Simulation summary

- trigonal Br6CrLiRb2(10-10) surface (P-3m1), 18.9 Å film: HISS net magnetic moment 0.3 μB/atom
- tetragonal As2Np(100) surface (P4/nmm), 5.9 Å film: DFT (LDA) net magnetic moment 0.7 μB/atom
- monoclinic Ca2F8Rh(001) surface (C2/m), 12.7 Å film: DFT-PBEsol (remark: doubtful: two programs disagree under PBEsol) net magnetic moment 0.1 μB/atom
- Fe2GeO5 (Cmcm), (010) surface, 9.8 Å film: DFT (r2SCAN) net magnetic moment 1.2 μB/atom